Calculations on an As atom (bonded to 1 Si at 2.41 Å, 1 Ga at 2.61 Å and 2 In at 2.67 to 2.73 Å; bonded to the added Si; 1.9 Å into the In0.5Ga0.5As from the interface) at a Ga dangling bond (backed by two As and one O) with Si in place of the Ga (charge +2; 0.9 Å into the In0.5Ga0.5As from the interface) in a stack of Al2O3 on the cation-terminated In0.5Ga0.5As(001) surface with HSE06 (remark: one small model of the interface; the alloy is an ordered stand-in; includes a wider rearrangement of the stack; the defect has rebonded away from its first site) yield a q_As (IAO, ground state) of -0.23 e.